Simulation summary

* alpha-quartz SiO2 (space group No. 154), complex of Mg at the Si position and Al at the Si position, net charge -1 e: DFT-r2SCAN net Bader charge of one silicon atom located 3.5 Å from the centre of the defect 3.23 e, net Bader charge of one oxygen atom located 3.5 Å from the centre of the defect -1.63 e, net Bader charge of one silicon atom located 3.8 Å from the centre of the defect 3.22 e, avg. Bader charge (2 Si sites, 3.9 Å from defect center) 3.21 e, net Bader charge of one silicon atom located 4.6 Å from the centre of the defect 3.21 e, net Bader charge of one oxygen atom located 4.6 Å from the centre of the defect -1.62 e
* hydrogen-passivated Si(100)-2×1 surface with a single H on every dimer atom, surface Si atom (bonded to H and 2 Si, and to Co of the adsorbate; 0.3 Å above the adsorbate-free surface's top heavy atom) beside the adsorbed product of the step Si-H* + CoCp2 → Si-Co(C5H5)* + CpH, adsorbate coverage of 0.85 per nm²: r2SCAN on r2SCAN+rVV10 geometries (remark: the product may have lower forms) ground-state partial charge on Si from Bader analysis 0.78 e, QTAIM charge of Si in the presence of the core hole, including the hole's charge -0.44 e